Simulation summary

crystal; system; method; mean length of its Si–N bonds with the surface prior to the kick [Å]; intragroup Si-F bond length before the kick [Å]; net charge of the group from Bader analysis before the impulse [e]; net Bader charge of the kicked silicon atom prior to recoil [e]; mean Bader charge on the bonded N neighbors before the kick [e]
β-Si3N4(0001) with 6.0 NH2 and 6.0 NH per nm², then modified (NH2 replaced by F: 0.7 per nm²); recoil ejection of SiF from the surface, kick along the outward normal to the group SiF as a whole, which has 3 Si-N bonds to the surface and whose Si lies 2.32 Å below the highest atom, 1.50 nm² cell at 0 K; DFT-r2SCAN; 1.71; 1.61; 2.25; 3.12; -2.20